First-principles data

compound, symmetry, system, theory, result
VWAs₄(001) surface, C2/m, slab: large, "learned potential, on a structure that it relaxed and DFT didn't", "E_ads(H) from an ML potential on its own relaxed geometry without DFT relaxation 0.02 eV; adsorption energy of CO predicted by a machine-learned interatomic potential on its own optimized structure, with no DFT optimization -0.79 eV; H adsorption energy minus CO adsorption energy from a machine-learned potential (geometry optimised with that potential, not DFT) 0.81 eV"
ordered Hg₀.₂Cd₀.₈S, R3m, -, DD-r²SCANH with spin-orbit coupling, excess of the smallest direct bandgap over the fundamental bandgap at the DD-r2SCANH level 0.00 eV